DFT results

BiInNi₂Ti₂ [I4̄2d, tetragonal] by DFT (r2SCAN) => mean optical dielectric constant 23.88
MgCs₃H₅ [I4/mcm, tetragonal] by DFT (r2SCAN) => mean optical dielectric constant 2.90, isotropic average of the static dielectric tensor 8.7, mean polar phonon frequency 63 meV, mean phonon energy 52 meV
Ag2HgGeTeS3 [Cm] by DFT (r2SCAN) => mean optical dielectric constant 9.00, isotropic average of the static dielectric tensor 15.0, mean polar phonon frequency 16 meV, mean phonon energy 19 meV
Sn₂GeF₈ [C2/m, monoclinic] by r2SCAN+rVV10 and r2SCAN => mean optical dielectric constant 2.74